## BaCaZn4 in Immm
DFT (r2SCAN) results
unscreened free-carrier plasma energy ħω_p: 4.53 eV
unscreened plasma energy (minimum over polarisation directions): 3.60 eV
lowest plasmon energy ħω_pl: 10.08 eV
−ε′/ε″ (633 nm): 1.5
solar absorptivity of the opaque material: 29 %
VLT (10 nm film): 45 %

## Sc3Pd2Al3Si in P-62m
DFT (r2SCAN) results
unscreened free-carrier plasma energy ħω_p: 3.20 eV
unscreened plasma energy (minimum over polarisation directions): 2.68 eV
lowest plasmon energy ħω_pl: 13.83 eV
−ε′/ε″ (633 nm): 0.17
solar absorptivity of the opaque material: 40 %
VLT (10 nm film): 24 %

## La3Cu2Zn3 in Cmcm
DFT (r2SCAN) results
unscreened free-carrier plasma energy ħω_p: 2.95 eV
unscreened plasma energy (minimum over polarisation directions): 2.44 eV
lowest plasmon energy ħω_pl: 12.17 eV
−ε′/ε″ (633 nm): 0.44
solar absorptivity of the opaque material: 35 %
VLT (10 nm film): 25 %

## Sr2Pd3ZnSn4 in P-4m2
DFT (r2SCAN) results
unscreened free-carrier plasma energy ħω_p: 4.97 eV
unscreened plasma energy (minimum over polarisation directions): 3.83 eV
lowest plasmon energy ħω_pl: 11.91 eV
−ε′/ε″ (633 nm): 0.62
solar absorptivity of the opaque material: 36 %
VLT (10 nm film): 39 %

## Ca3AgZn3 in C2/m
DFT (r2SCAN) results
unscreened free-carrier plasma energy ħω_p: 4.01 eV
unscreened plasma energy (minimum over polarisation directions): 2.92 eV
lowest plasmon energy ħω_pl: 10.64 eV
−ε′/ε″ (633 nm): 1.3
solar absorptivity of the opaque material: 25 %
VLT (10 nm film): 41 %

## Pd3SbAs in C2/m
DFT (r2SCAN) results
unscreened free-carrier plasma energy ħω_p: 3.78 eV
unscreened plasma energy (minimum over polarisation directions): 3.13 eV
lowest plasmon energy ħω_pl: 13.04 eV
−ε′/ε″ (633 nm): 0.47
solar absorptivity of the opaque material: 36 %
VLT (10 nm film): 25 %

## Mg3Au4Ga2 in C2/m
DFT (r2SCAN) results
unscreened free-carrier plasma energy ħω_p: 6.89 eV
unscreened plasma energy (minimum over polarisation directions): 6.22 eV
lowest plasmon energy ħω_pl: 12.14 eV
−ε′/ε″ (633 nm): 1.1
solar absorptivity of the opaque material: 24 %
VLT (10 nm film): 28 %

## Y2MgPd in P4/mmm
DFT (r2SCAN) results
unscreened free-carrier plasma energy ħω_p: 3.96 eV
unscreened plasma energy (minimum over polarisation directions): 3.37 eV
lowest plasmon energy ħω_pl: 11.35 eV
−ε′/ε″ (633 nm): 0.24
solar absorptivity of the opaque material: 40 %
VLT (10 nm film): 37 %

## Hf3Ir2CuAl3 in P-62m
DFT (r2SCAN) results
unscreened free-carrier plasma energy ħω_p: 3.48 eV
unscreened plasma energy (minimum over polarisation directions): 1.22 eV
lowest plasmon energy ħω_pl: 17.38 eV
−ε′/ε″ (633 nm): 0.08
solar absorptivity of the opaque material: 42 %
VLT (10 nm film): 21 %

## Zr3Rh2AuAl3 in P-62m
DFT (r2SCAN) results
unscreened free-carrier plasma energy ħω_p: 3.18 eV
unscreened plasma energy (minimum over polarisation directions): 1.12 eV
lowest plasmon energy ħω_pl: 14.31 eV
solar absorptivity of the opaque material: 42 %
VLT (10 nm film): 17 %
hyperbolic bandwidth: 0.44 eV

## MgFePt2 in P4/mmm
DFT (r2SCAN) results
unscreened free-carrier plasma energy ħω_p: 2.29 eV
−ε′/ε″ (633 nm): 0.02
solar absorptivity of the opaque material: 37 %
VLT (10 nm film): 13 %
hyperbolic bandwidth: 0.00 eV
average interband ε₂ between 800 and 2500 nm: 46

## Sc8P3OS3 in R-3m
DFT (r2SCAN) results
unscreened free-carrier plasma energy ħω_p: 2.73 eV
unscreened plasma energy (minimum over polarisation directions): 2.46 eV
lowest plasmon energy ħω_pl: 17.89 eV
−ε′/ε″ (633 nm): 0.06
solar absorptivity of the opaque material: 52 %
VLT (10 nm film): 53 %

## Y4As2TeSe in P2/m
r2SCAN+rVV10 results
unscreened free-carrier plasma energy ħω_p: 4.15 eV
unscreened plasma energy (minimum over polarisation directions): 3.56 eV
lowest plasmon energy ħω_pl: 1.65 eV
width Δ(ħω) of the transparency band above the plasmon: 0.30 eV
solar absorptivity of the opaque material: 58 %
VLT (10 nm film): 67 %

## HoAs in Fm-3m
DFT (r2SCAN) results
unscreened free-carrier plasma energy ħω_p: 2.04 eV
lowest plasmon energy ħω_pl: 11.40 eV
solar absorptivity of the opaque material: 63 %
VLT (10 nm film): 40 %
average interband ε₂ between 800 and 2500 nm: 6.5

## Ca2Ni3Ga4 in Fmmm
DFT (r2SCAN) results
unscreened free-carrier plasma energy ħω_p: 3.62 eV
unscreened plasma energy (minimum over polarisation directions): 3.05 eV
lowest plasmon energy ħω_pl: 13.03 eV
−ε′/ε″ (633 nm): 0.57
solar absorptivity of the opaque material: 35 %
VLT (10 nm film): 28 %

## CoN2Se2 in C2/m
r2SCAN+rVV10 results
unscreened free-carrier plasma energy ħω_p: 2.02 eV
unscreened plasma energy (minimum over polarisation directions): 0.14 eV
lowest plasmon energy ħω_pl: 0.68 eV
width Δ(ħω) of the transparency band above the plasmon: 0.00 eV
solar absorptivity of the opaque material: 64 %
VLT (10 nm film): 37 %

## SrCoSi in P4/nmm
r2SCAN+rVV10 results
unscreened free-carrier plasma energy ħω_p: 3.32 eV
unscreened plasma energy (minimum over polarisation directions): 3.18 eV
lowest plasmon energy ħω_pl: 12.78 eV
−ε′/ε″ (633 nm): 0.19
solar absorptivity of the opaque material: 51 %
VLT (10 nm film): 46 %

## ScRh4Sn3 in I4/mmm
DFT (r2SCAN) results
unscreened free-carrier plasma energy ħω_p: 3.24 eV
unscreened plasma energy (minimum over polarisation directions): 2.94 eV
lowest plasmon energy ħω_pl: 16.86 eV
solar absorptivity of the opaque material: 47 %
VLT (10 nm film): 29 %
hyperbolic bandwidth: 0.00 eV

## Sc2Zr3TaN6 in C2/m
DFT (r2SCAN) results
unscreened free-carrier plasma energy ħω_p: 5.77 eV
unscreened plasma energy (minimum over polarisation directions): 4.93 eV
lowest plasmon energy ħω_pl: 2.97 eV
width Δ(ħω) of the transparency band above the plasmon: 0.27 eV
−ε′/ε″ (633 nm): 5.1
solar absorptivity of the opaque material: 18 %

## CaScIn4O8 in R3m
DFT (r2SCAN) results
unscreened free-carrier plasma energy ħω_p: 2.31 eV
lowest plasmon energy ħω_pl: 0.92 eV
interband absorption edge: 1.07 eV
width Δ(ħω) of the transparency band above the plasmon: 0.15 eV
solar absorptivity of the opaque material: 81 %
VLT (10 nm film): 91 %

## W3Al4 in I4/mmm
DFT (r2SCAN) results
unscreened free-carrier plasma energy ħω_p: 3.95 eV
unscreened plasma energy (minimum over polarisation directions): 2.30 eV
lowest plasmon energy ħω_pl: 20.29 eV
solar absorptivity of the opaque material: 51 %
VLT (10 nm film): 34 %
hyperbolic bandwidth: 0.00 eV

## NbPd12Cu3 in P4/mmm
DFT (r2SCAN) results
unscreened free-carrier plasma energy ħω_p: 3.60 eV
unscreened plasma energy (minimum over polarisation directions): 2.61 eV
lowest plasmon energy ħω_pl: 8.16 eV
−ε′/ε″ (633 nm): 0.62
solar absorptivity of the opaque material: 31 %
VLT (10 nm film): 22 %

## CaMg2In4 in I4/mmm
DFT (r2SCAN) results
unscreened free-carrier plasma energy ħω_p: 6.26 eV
unscreened plasma energy (minimum over polarisation directions): 6.19 eV
lowest plasmon energy ħω_pl: 11.36 eV
−ε′/ε″ (633 nm): 0.55
solar absorptivity of the opaque material: 25 %
VLT (10 nm film): 17 %

## Y5ZnSi2 in I4/mcm
DFT (r2SCAN) results
unscreened free-carrier plasma energy ħω_p: 1.86 eV
unscreened plasma energy (minimum over polarisation directions): 1.43 eV
lowest plasmon energy ħω_pl: 13.79 eV
−ε′/ε″ (633 nm): 0.16
solar absorptivity of the opaque material: 46 %
VLT (10 nm film): 39 %